Calculated properties

NiCu2Zn in I4/mmm
functional: r2SCAN
formation energy per atom: -0.08 eV atom⁻¹

hexagonal V4SiC3 in P63/mmc, no. 194
functional: r2SCAN
formation energy per atom: -0.56 eV atom⁻¹

orthorhombic ordered AsTe0.5S0.5 in Imm2, no. 44
functional: r2SCAN+rVV10
formation energy per atom: 0.01 eV atom⁻¹

rhombohedral MnSb2S4 in R-3m, no. 166
functional: r2SCAN+rVV10
formation energy per atom: -0.48 eV atom⁻¹

chalcopyrite copper aluminum ditelluride
functional: r2SCAN
formation energy per atom: -0.43 eV atom⁻¹

monoclinic IrNiFe2TaTi3As4 in Cm, no. 8
functional: r2SCAN
formation energy per atom: -0.69 eV atom⁻¹

β-hafnium molybdate
functional: HSE06
formation energy per atom: -2.36 eV atom⁻¹

tetragonal Ni2BaP2 in I4/mmm, no. 139
functional: r2SCAN
formation energy per atom: -0.89 eV atom⁻¹

NH4Ga3F9 in P63mc
functional: r2SCAN
formation energy per atom: -2.08 eV atom⁻¹

monoclinic Sc5Cu9Se12 in Pm, no. 6
functional: r2SCAN+rVV10
formation energy per atom: -1.00 eV atom⁻¹

cubic Be2NiCo in Fm-3m, no. 225
functional: r2SCAN+rVV10
formation energy per atom: -0.35 eV atom⁻¹

tetragonal Co2NaAs2 in I4/mmm, no. 139
functional: r2SCAN
formation energy per atom: -0.31 eV atom⁻¹

tetragonal LiKTe in P4/nmm, no. 129
functional: HSE06
formation energy per atom: -1.21 eV atom⁻¹

trigonal ZnSrSbI in P-3m1, no. 164
functional: r2SCAN
formation energy per atom: -1.10 eV atom⁻¹

orthorhombic SrB4S7 in Pmn21, no. 31
functional: r2SCAN
formation energy per atom: -0.83 eV atom⁻¹

orthorhombic Ag3DyCs2Te4 in Pnma, no. 62
functional: r2SCAN+rVV10
formation energy per atom: -0.92 eV atom⁻¹